First-principles data

Hf2TiNiSi8 (hafnium titanium nickel silicide) (space group Pm, no. 6), +1.5% biaxial strain in the (001) plane
functional: DFT-PBEsol
longest Ni–X distance (X = first-shell neighbor): 2.406 angstrom
strain perpendicular to the (001) plane: -1.397 %

MnFePtNi (space group Pmmm), +1.5% biaxial strain in the (001) plane
functional: DFT-PBE
longest Ni–X distance (X = first-shell neighbor): 2.671 angstrom
strain perpendicular to the (001) plane: -1.916 %

intermetallic CoPtNi (space group Imm2, no. 44), +0.75% uniaxial strain along [100]
functional: DFT-PBEsol
longest Ni–X distance (X = first-shell neighbor): 2.660 angstrom
mean transverse strain ε_trans: -0.212 %

NiCu (space group Cmmm)
functional: DFT-PBE
longest Ni–X distance (X = first-shell neighbor): 2.949 angstrom

PtNiGe2 (platinum nickel germanide) (space group P21/c, no. 14), -2.4% uniaxial strain along [001]
functional: DFT-PBEsol
longest Ni–X distance (X = first-shell neighbor): 2.903 angstrom
mean transverse strain ε_trans: 0.951 %

intermetallic TiCoNi2Al2 (space group Amm2, no. 38), at 4 GPa
functional: DFT-r2SCAN
longest Ni–X distance (X = first-shell neighbor): 3.044 angstrom
relative change in volume ΔV/V0: -2.219 %

intermetallic MgCo3Ni3Sn6 (space group Cmm2, no. 35), -0.8% biaxial strain in the (001) plane
functional: DFT-PBEsol
longest Ni–X distance (X = first-shell neighbor): 2.712 angstrom
strain perpendicular to the (001) plane: 0.443 %

Co3NiSi8 (space group Cmmm)
functional: DFT-PBEsol
longest Ni–X distance (X = first-shell neighbor): 2.332 angstrom

Ir3Ni5Ge2Si6 (space group Pm, no. 6), -2% biaxial strain in the (001) plane
functional: DFT-PBE
longest Ni–X distance (X = first-shell neighbor): 3.027 angstrom
strain perpendicular to the (001) plane: 2.226 %

HfNiGe2 (hafnium nickel germanide) (space group Pmc21, no. 26), +1.5% biaxial strain in the (001) plane
functional: DFT-PBE
longest Ni–X distance (X = first-shell neighbor): 2.554 angstrom
strain perpendicular to the (001) plane: -1.515 %

MnP-type nickel monogermanide, +1% biaxial strain in the (001) plane
functional: DFT-PBE
longest Ni–X distance (X = first-shell neighbor): 2.815 angstrom
strain perpendicular to the (001) plane: -0.992 %

Fe3NiB4 (space group Imm2), +2.4% biaxial strain in the (010) plane
functional: DFT-PBEsol
longest Ni–X distance (X = first-shell neighbor): 2.212 angstrom
strain perpendicular to the (010) plane: -2.379 %

PtPdNi2Ge4 (platinum palladium nickel germanide) (space group Pm, no. 6), +2% biaxial strain in the (001) plane
functional: DFT-PBEsol
longest Ni–X distance (X = first-shell neighbor): 2.546 angstrom
strain perpendicular to the (001) plane: -2.160 %

Pt3NiSi4 (platinum nickel silicide) (space group Pmc21, no. 26), -1.5% biaxial strain in the (001) plane
functional: DFT-PBE
longest Ni–X distance (X = first-shell neighbor): 2.882 angstrom
strain perpendicular to the (001) plane: 1.441 %

intermetallic Fe2CoNi (space group P2/m, no. 10), -1% uniaxial strain along [010]
functional: DFT-PBEsol
longest Ni–X distance (X = first-shell neighbor): 2.436 angstrom
mean transverse strain ε_trans: 0.497 %

Pt4Pd3NiSi8 (platinum palladium nickel silicide) (space group Pm, no. 6), +3% biaxial strain in the (001) plane
functional: DFT-r2SCAN
longest Ni–X distance (X = first-shell neighbor): 3.004 angstrom
strain perpendicular to the (001) plane: -2.529 %

ordered NiGe0.5Si0.5 (space group Pmn21, no. 31), +1% biaxial strain in the (010) plane
functional: DFT-PBEsol
longest Ni–X distance (X = first-shell neighbor): 2.810 angstrom
strain perpendicular to the (010) plane: -0.822 %

intermetallic Ni3Au2Cd3 (space group Pmmm, no. 47)
functional: DFT-PBE
longest Ni–X distance (X = first-shell neighbor): 2.944 angstrom

PdNiGeSi (space group Pmc21, no. 26), +1% biaxial strain in the (001) plane
functional: DFT-PBE
longest Ni–X distance (X = first-shell neighbor): 2.466 angstrom
strain perpendicular to the (001) plane: -1.191 %

intermetallic Co3Pd4Ni3 (space group Cm, no. 8), -2.4% uniaxial strain along [100]
functional: DFT-PBEsol
longest Ni–X distance (X = first-shell neighbor): 2.831 angstrom
mean transverse strain ε_trans: 1.066 %

intermetallic Ni3Pd (space group Cmmm, no. 65), at 8 GPa
functional: DFT-PBE
longest Ni–X distance (X = first-shell neighbor): 3.082 angstrom
relative change in volume ΔV/V0: -4.025 %

Fe2Co3PtNi2 (space group Pmmm), -1% biaxial strain in the (001) plane
functional: DFT-PBEsol
longest Ni–X distance (X = first-shell neighbor): 2.554 angstrom
strain perpendicular to the (001) plane: 1.225 %

Fe3NiP4 (space group Pm), +3% uniaxial strain along [100]
functional: DFT-PBEsol
longest Ni–X distance (X = first-shell neighbor): 2.724 angstrom
mean transverse strain ε_trans: -0.768 %

Fe2PtPdNi8 (space group P2/m), +2% biaxial strain in the (001) plane
functional: DFT-PBE
longest Ni–X distance (X = first-shell neighbor): 2.743 angstrom
strain perpendicular to the (001) plane: -1.496 %